Crystal, Symmetry, Case, Method, Remark, Result
monoclinic ZrO2, P21/c, Cl on O's site next to interstitial F, PBE0, -, (2+/0) defect level above the top of the valence band 1.84 eV; (0/1−) defect level above the top of the valence band 5.38 eV
Mg5CoO6, C2/m, "(131) surface, ending in Mg5CoO6 over Mg5CoO6, from the bulk band edges", r2SCAN+U, -, EA 1.26 eV
ordered Hf₀.₅Zr₀.₅O₂, -, "migration of the indium interstitial, ordered ferroelectric, q=+1", r²SCAN, this method missed its lab check, E_m along [1 0 0] 1.41 eV
β-Ga₂O₃, C2/m, C_O-Gaᵢ associate, PBE0, C_O–Ga_i(+6) may not be converged, (6+/3+) defect level above the top of the valence band 2.00 eV
rock-salt SrTe, Fm3̄m, "(210) surface plane, outermost layer half a plane of SrTe, subsurface SrTe", r2SCAN+rVV10, -, offset of occupied surface levels above the VB edge 0.12 eV; azimuthally averaged tensile surface stress 0.5 N/m
Ca₃MgIn, Cmcm, "(001) surface plane, outermost layer Ca₃MgIn, subsurface Ca₃MgIn", r²SCAN, -, azimuthally averaged tensile surface stress 0.5 N/m
ZnSnAs₀.₇₅P₁.₂₅, I4̄2d, random substitutional alloy, r2SCAN+rVV10, -, E_mix 3.8 meV/atom; Ω (regular solution model) 0.033 eV per shared site; density 4.97 g/cm^3; volume expansion relative to Vegard's rule -0.1 %
YBiO3, Pnma, "F on O's site, site 8d at 0.18 0.57 0.66, in the growth that favours it most", r2SCAN with HSE06 band edges, -, defect formation energy of the +1 charge state for E_F at the valence band edge -1.34 eV; defect formation energy of the 0 charge state for E_F at the valence band edge 1.48 eV; defect formation energy of the -1 charge state for E_F at the valence band edge 4.33 eV
Cu2ScGaO4, P-3m1, "Si on Ga's site, in the growth that favours it most", r2SCAN with HSE06 band edges, -, midgap formation energy 2.37 eV
K₂RuCl₆, C2/m, "(111̄) surface plane, outermost layer KCl₂, subsurface Cl", r2SCAN+rVV10, -, μ_loc (topmost Ru atoms) 1.33 μB
BN, F4̄3m, Be_B-V_B associate, HSE06, Be_B–v_B can rearrange into a lower defect, total magnetization for charge state q = -1 3 μB; total magnetization for charge state q = -2 2 μB
BeO, P6₃mc, "migration of the bromine interstitial, wurtzite, q=+1", HSE06, -, E_mig within the (0 0 1) plane 2.30 eV
Cu3Au-type Mn₃Ge, -, isolated Zr solute atom, r²SCAN, it replaces Mn, enthalpy of solution at saturation 1.56 eV; volume difference relative to the pure host 15.0 Å³ per solute atom; magnetic moment of the solute atom 0.3 μB
LaGaOS₂, Pbcm, V_O, r2SCAN with HSE06 band edges, further charges may be stable, emission FWHM at 300 K for hole capture in charge state -2 0.41 eV
ScPd₂Zn₂, C2/m, "(110) surface plane, outermost layer Zn, subsurface Pd", r²SCAN, -, work function Φ 4.12 eV
SrLaO₂(O₂), Cm, -, r²SCAN, -, average volume per atom 16.6 Å3/atom